* Ba3In2O4S2 (space group I4/mmm): r²SCAN formation energy per atom -2.2 eV atom⁻¹
* Sr2Cu2Zn (space group Immm), (100) surface, 6.3 Å film: r²SCAN surface energy per unit area 0.7 J/m^2